| crystal | space group | case | functional | remark | result |
|---|---|---|---|---|---|
| triclinic C34H26 | P-1, no. 2 | at 0.5 GPa | rVV10 | - | longest H bond length in the first coordination shell 1.093 angstrom; relative change in volume ΔV/V_0 -3.511 % |
| orthorhombic H4Hg2N2BrCl | Pmm2, no. 25 | - | DFT-HSE06 | - | longest H bond length in the first coordination shell 1.022 angstrom |
| monoclinic C6H6O4 | P2_1, no. 4 | at 4 GPa | r²SCAN+D3(BJ) | - | longest H bond length in the first coordination shell 1.090 angstrom; relative change in volume ΔV/V_0 -15.44 % |
| triclinic C3H3N7S3 | P-1, no. 2 | at 4.5 GPa | HSE06+D3 | - | longest H bond length in the first coordination shell 1.091 angstrom; relative change in volume ΔV/V_0 -20.21 % |
| triclinic C6H12N2S4 | P-1, no. 2 | at 1 GPa | r²SCAN+D3(BJ) | - | longest H bond length in the first coordination shell 1.090 angstrom; relative change in volume ΔV/V_0 -5.202 % |
| C6H11AuCl2S3 | P212121 | +1% uniaxial strain along [001] | HSE06+D3 | - | longest H bond length in the first coordination shell 1.095 angstrom |
| triclinic C20H17N3O3 | P1, no. 1 | - | HSE06+D3 | - | longest H bond length in the first coordination shell 1.094 angstrom |
| C3H5N9 | P-1 | - | HSE06+D3 | - | longest H bond length in the first coordination shell 1.092 angstrom |
| orthorhombic C3H3BrO2 | Cmc2_1, no. 36 | at 4 GPa | HSE06+D3 | - | longest H bond length in the first coordination shell 1.096 angstrom; relative change in volume ΔV/V_0 -16.95 % |
| orthorhombic C3H3IO2 | Cmce, no. 64 | - | r²SCAN+D3(BJ) | - | longest H bond length in the first coordination shell 1.083 angstrom |
| monoclinic C6H4BBrO2 | C2/c, no. 15 | -1.5% biaxial strain in the (001) plane | HSE06+D3 | - | longest H bond length in the first coordination shell 1.082 angstrom |
| C5H4F2OS2 | C2/c | +1.5% biaxial strain in the (100) plane | HSE06+D3 | - | longest H bond length in the first coordination shell 1.091 angstrom |
| monoclinic C3H3IN2O3 | P2_1/m, no. 11 | at 1.5 GPa | r²SCAN+D3(BJ) | - | longest H bond length in the first coordination shell 1.089 angstrom; relative change in volume ΔV/V_0 -10.32 % |
| monoclinic C8H6S2 | P2_1/c, no. 14 | -1.5% uniaxial strain along [001] | HSE06+D3 | - | longest H bond length in the first coordination shell 1.082 angstrom; mean lateral strain ε_lat 0.653 % |
| monoclinic C6H4ClNO | P2_1, no. 4 | at 0.5 GPa | r²SCAN+D3(BJ) | - | longest H bond length in the first coordination shell 1.082 angstrom |
| C10H12N2 | P21/c | at 1.5 GPa | r²SCAN+D3(BJ) | - | longest H bond length in the first coordination shell 1.094 angstrom; relative change in volume ΔV/V_0 -8.812 % |
| triclinic C20H16Br2 | P-1, no. 2 | -1.6% biaxial strain in the (001) plane | HSE06+D3 | - | longest H bond length in the first coordination shell 1.086 angstrom; strain along the (001) plane normal 0.763 % |
| triclinic C18H10Cl2 | P-1, no. 2 | at 4 GPa | r²SCAN+D3(BJ) | - | longest H bond length in the first coordination shell 1.080 angstrom; relative change in volume ΔV/V_0 -14.99 % |
| triclinic C14H4Te12 | P-1, no. 2 | at 1.5 GPa | r²SCAN+D3(BJ) | - | longest H bond length in the first coordination shell 1.087 angstrom; relative change in volume ΔV/V_0 -8.124 % |
| triclinic CsH5P2O8 | P-1, no. 2 | -1.5% biaxial strain in the (100) plane | DFT-r2SCAN | - | longest H bond length in the first coordination shell 1.051 angstrom |
| monoclinic C8H4N2S2 | P2_1/c, no. 14 | at 4 GPa | r²SCAN+D3(BJ) | - | longest H bond length in the first coordination shell 1.079 angstrom; relative change in volume ΔV/V_0 -15.17 % |
| triclinic C7H6ClNO2 | P-1, no. 2 | at 3 GPa | HSE06+D3 | - | longest H bond length in the first coordination shell 1.086 angstrom; relative change in volume ΔV/V_0 -14.34 % |
| n-decane (C10H22) | - | at 0.5 GPa | HSE06+D3 | - | longest H bond length in the first coordination shell 1.096 angstrom; relative change in volume ΔV/V_0 -4.111 % |
| monoclinic C6H8As2 | P2_1/c, no. 14 | at 4 GPa | r²SCAN+D3(BJ) | - | longest H bond length in the first coordination shell 1.091 angstrom; relative change in volume ΔV/V_0 -17.12 % |
| triclinic C20H20F6O4PS12 | P-1, no. 2 | +1.5% uniaxial strain along [010] | r²SCAN+D3(BJ) | - | longest H bond length in the first coordination shell 1.096 angstrom |
| C6H15N3O7 | P21 | at 3 GPa | r²SCAN+D3(BJ) | doubtful: two programs disagree under rVV10 | longest H bond length in the first coordination shell 1.102 angstrom |
| monoclinic C3H6MoN2O6 | P2_1/m, no. 11 | at 3 GPa | r²SCAN+rVV10 | - | longest H bond length in the first coordination shell 1.075 angstrom; relative change in volume ΔV/V_0 -9.953 % |
| monoclinic C10H18 | P2_1/c, no. 14 | at 0.5 GPa | HSE06+D3 | - | longest H bond length in the first coordination shell 1.100 angstrom; relative change in volume ΔV/V_0 -4.086 % |
| PbH3BrClF | Pnma | at 1 GPa | r²SCAN+D3(BJ) | - | longest H bond length in the first coordination shell 1.739 angstrom; relative change in volume ΔV/V_0 -11.82 % |
| triclinic C30H20 | P-1, no. 2 | at 1 GPa | HSE06+D3 | - | longest H bond length in the first coordination shell 1.084 angstrom; relative change in volume ΔV/V_0 -7.394 % |
| C12H8AgN5O3 | C2 | at 3 GPa | r²SCAN+D3(BJ) | - | longest H bond length in the first coordination shell 1.080 angstrom; relative change in volume ΔV/V_0 -12.38 % |
| triclinic C7H5Br2NO2 | P-1, no. 2 | -2% uniaxial strain along [001] | r²SCAN+D3(BJ) | - | longest H bond length in the first coordination shell 1.088 angstrom |